DFT results

an O vacancy near the interface of amorphous Al2O3 on amorphous SiO2, 5.9 Å into the amorphous SiO2 from interface 2, at a site bonded to 2 Si | HSE06 (remark: one site in one model; not converged with the cell's size; this method missed its lab check) | Et − Ev (+2/0), a-Al2O3: 1.85 eV | (+2/0) charge transition level below the CBM of amorphous Al2O3: 3.59 eV | Et − Ev (+2/0), a-SiO2: 2.34 eV | (+2/0) charge transition level below the CBM of amorphous SiO2: 5.13 eV
an O vacancy near the interface of amorphous Al2O3 on amorphous InGaZnO4, 5.1 Å into the amorphous InGaZnO4 from interface 2, at a site bonded to 2 In + 2 Zn | HSE06 (remark: one site in one model; one charge is only metastable; the glass itself may hold the carrier; includes a wider rearrangement of the stack; not converged with the cell's size; a lower structure may be missing; this method missed its lab check) | Et − Ev (+2/0), a-Al2O3: 2.60 eV | (+2/0) charge transition level below the CBM of amorphous Al2O3: 2.83 eV
O vacancy in the vicinity of the a-Al2O3/a-ZrO2 interface, within a-ZrO2, 4.2 Å beyond interface 1, first shell of 3 Zr | HSE06 (remark: one site in one model; the glass itself may hold the carrier; this method missed its lab check) | Et − Ev (0/-1), a-Al2O3: 4.75 eV | (0/-1) charge transition level below the CBM of amorphous Al2O3: 0.69 eV | Et − Ev (-1/-2), a-ZrO2: 4.80 eV | (-1/-2) charge transition level below the CBM of amorphous ZrO2: 0.27 eV | Et − Ev (-1/-2), a-Al2O3: 4.83 eV | (-1/-2) charge transition level below the CBM of amorphous Al2O3: 0.61 eV
nitrogen vacancy near the interface of (0001)-oriented GaN with Al2O3, 4.1 Å inside GaN from its Ga-polar (0001) interface with Al2O3 (interface 1), bonded to 4 Ga | HSE06 (remark: one site in one model; this method missed its lab check) | Et − Ev (+1/0), a-Al2O3: 3.34 eV | (+1/0) charge transition level below the CBM of amorphous Al2O3: 2.10 eV | ε(0/-1) − E_VBM, GaN: 3.02 eV | E_CBM(GaN) − ε(0/-1): 0.19 eV | Et − Ev (0/-1), a-Al2O3: 3.41 eV | (0/-1) charge transition level below the CBM of amorphous Al2O3: 2.03 eV
near-interface Si dangling bond with three Si back-bonds at Al2O3/Si(001), 0.6 Å deep in Si, interface 2, bottom Si(001)/Al2O3 interface | HSE06 (remark: one site in one model; this method failed its lab check) | Et − Ev (0/-1), a-Al2O3: 4.19 eV | (0/-1) charge transition level below the CBM of amorphous Al2O3: 1.25 eV
near-interfacial In DB backed by one O and two P in the Al2O3/InP(001) heterostructure (In-terminated substrate), in the InP layer, 0.3 Å from its lower cation-terminated (001) boundary with Al2O3 (interface 2) | HSE06 (remark: one site in one model; one charge is only metastable; the defect moves or rebonds away from this site; this method failed its lab check on Si and SiC) | Et − Ev (+1/-1), a-Al2O3: 2.91 eV | (+1/-1) charge transition level below the CBM of amorphous Al2O3: 2.53 eV
interstitial H near the interface of amorphous Al2O3 on β-Ga2O3(-201), 5.3 Å deep in the amorphous Al2O3 measured from interface #1, number of bonds: 1 to O for charge +1 e, 2 to Al for charge -1 e | HSE06 (remark: one site in one model; one charge is only metastable; this method missed its lab check) | Et − Ev (+1/-1), a-Al2O3: 3.86 eV | (+1/-1) charge transition level below the CBM of amorphous Al2O3: 1.58 eV
O vacancy in the vicinity of the a-InGa3Zn2O8/a-Al2O3 interface, a-Al2O3 side, 1.2 Å from interface 1, local coordination 2 Al + 1 Ga | HSE06 (remark: one site in one model; one charge is only metastable; a nearby site is lower; a lower state of another sort isn't counted; includes a wider rearrangement of the stack; not converged with the cell's size; a lower structure may be missing; this method missed its lab check) | Et − Ev (+2/0), a-Al2O3: 2.83 eV | (+2/0) charge transition level below the CBM of amorphous Al2O3: 2.61 eV
nitrogen vacancy near the interface of (0001)-oriented Al0.25Ga0.75N with Al2O3, Al2O3 on Ga-face Al0.25Ga0.75N(0001), interface 1, 4.0 Å deep in the Al0.25Ga0.75N, 2 Al + 2 Ga neighbours | HSE06 (remark: one site in one model; this method missed its lab check) | Et − Ev (+1/0), a-Al2O3: 3.53 eV | (+1/0) charge transition level below the CBM of amorphous Al2O3: 1.91 eV | ε(0/-1) − E_VBM, Al0.25Ga0.75N: 3.56 eV | E_CBM(Al0.25Ga0.75N) − ε(0/-1): 0.15 eV | Et − Ev (0/-1), a-Al2O3: 3.78 eV | (0/-1) charge transition level below the CBM of amorphous Al2O3: 1.66 eV
O vacancy near the interface of a-Al2O3 on In2O3(001) in the bixbyite (Ia-3) structure, a-Al2O3 side, 0.1 Å from interface 1, local coordination 2 Al + 2 In | HSE06 (remark: one site in one model; one charge is only metastable; a nearby site is lower; a lower state of another sort isn't counted; includes a wider rearrangement of the stack; not converged with the cell's size; a lower structure may be missing; this method missed its lab check) | Et − Ev (+2/0), a-Al2O3: 2.84 eV | (+2/0) charge transition level below the CBM of amorphous Al2O3: 2.60 eV
H_i point defect near the interface of a-HfO2 on a-Al2O3, 4.6 Å deep in the amorphous Al2O3 measured from interface #2, number of bonds: 1 to O for charge +1 e, 2 to Al for charge -1 e | HSE06 (remark: one site in one model; a metastable level; this method missed its lab check) | Et − Ev (0/-1), a-Al2O3: 2.14 eV | (0/-1) charge transition level below the CBM of amorphous Al2O3: 3.30 eV
As vacancy near the Al2O3/cation-terminated In0.5Ga0.5As(001) interface, In0.5Ga0.5As side of interface 2 between the lower cation-terminated In0.5Ga0.5As(001) surface and Al2O3, depth 4.8 Å, site bonded to 2 Ga and 2 In | HSE06 (remark: one site in one model; one charge is only metastable; this method missed its lab check) | Et − Ev (+2/+1), a-Al2O3: 1.43 eV | (+2/+1) charge transition level below the CBM of amorphous Al2O3: 4.01 eV | ε(+1/0) − E_VBM, In0.5Ga0.5As: 0.76 eV | E_CBM(In0.5Ga0.5As) − ε(+1/0): -0.24 eV | Et − Ev (+1/0), a-Al2O3: 2.66 eV | (+1/0) charge transition level below the CBM of amorphous Al2O3: 2.78 eV